First-principles data

Compound & Symmetry & Method & Remark & Shear modulus (Hill average) [GPa] & Young's modulus (Hill average) [GPa] & Elastic constant C11 [GPa] & Elastic constant C12 [GPa] & Elastic constant C13 [GPa] & Elastic constant C33 [GPa] \\
\hline
tetragonal Fe7Au9 & I4/mmm & EAM (force field) & not the ground state; doubtful: it relaxed to a cell whose proportions differ from the given one's by over 8% & 34.91 & 97.93 & 246.8 & 95.27 & 161.5 & 180.1 \\